Computed values

Calculations on the C₂NbTa (11-20) surface [P-6m2] (7.4 Å film) with PBEsol yield a surface energy per unit area of 2.5 J/m^2.